DFT-HSE06 predicts that zinc substituting for aluminum near the interface of amorphous Al₂O₃ on amorphous InGa₃Zn₂O₈ (2.0 Å into the amorphous Al2O3 from interface 2, at a site bonded to 4 O) (remark: one site in one model) has a net spin moment (charge state 0) of 1 μB, a length of the Zn atom's shortest bond, to O (charge state 0) of 1.883 Å, an intrinsic atomic orbital (IAO) charge of the Zn atom (charge state 0) of 1.56 e and a largest Hirshfeld spin of one atom, on O (charge state 0) of 0.69 μB.